Simulation summary

Al1 Ir1 Pd1 Zr1 (space group F-43m, No. 216), neutral v_Al defect, pure-element reservoirs, 32-atom supercell by MACE-MPA-0 (machine-learned potential) => formation energy 2.33 eV
LaYTiO5 (space group P1), neutral Ti vacancy, 32-atom cell, from the pure elements by GAM (remark: doubtful: it includes the strain energy of another functional's geometry) => formation energy 13.70 eV
Ag2 Al3 La1 (space group P6/mmm, No. 191), neutral v_Ag defect, pure-element reservoirs, 36-atom supercell by PBEsol => formation energy 0.84 eV
Cu2 Ga1 Ni3 (space group Cmmm, No. 65), neutral v_Ni defect (next to 6 Cu, 2 Ga and 4 Ni), pure-element reservoirs, 36-atom supercell by SOGGA (remark: doubtful: it includes the strain energy of another functional's geometry) => formation energy 1.53 eV
Cd2 Hg2 Se1 Te3 (space group Pmm2, No. 25), neutral v_Te defect (site 1 of 2), pure-element reservoirs, 32-atom supercell by MS-B86bl (remark: doubtful: it includes the strain energy of another functional's geometry) => formation energy 1.64 eV
Cd1 Pb3 S1 Se3 (space group P1, No. 1), neutral Cd_Pb defect (site 1 of 3), pure-element reservoirs, 32-atom supercell by PET-OMAD-S (machine-learned potential) => formation energy 0.22 eV
Al1 Ga1 S3 (space group Pnma, No. 62), neutral Al_Ga defect, pure-element reservoirs, 40-atom supercell by PET-OMat-S+D3(BJ) (machine-learned potential) => formation energy -0.97 eV
Pd1 Pt1 Sn1 (space group P31m, No. 157), neutral Pt_Sn defect (next to 6 Pd and 3 Pt), pure-element reservoirs, 27-atom supercell by HSE06 (remark: doubtful: it includes the strain energy of another functional's geometry) => formation energy 2.48 eV
Hf1 Ra1 S3 (space group Amm2, No. 38), neutral S_i defect, pure-element reservoirs, 30-atom supercell by PBEsol (remark: doubtful) => formation energy 2.49 eV
Pb6 S1 Se6 Sn1 (space group Cm, No. 8), neutral v_Se defect (site 2 of 6), pure-element reservoirs, 42-atom supercell by r2SCAN => formation energy 2.55 eV
Pd6NiCu (space group P4/mmm), neutral Ni-on-Pd antisite (next to 2 Cu, 2 Ni and 8 Pd), 32-atom cell, from the pure elements by PBEsol => formation energy 0.19 eV
Sc3In2GaN6 (space group P-3m1), neutral N vacancy (next to 6 Sc), 36-atom cell, from the pure elements by HSE06 (remark: doubtful: it includes the strain energy of another functional's geometry) => formation energy 4.21 eV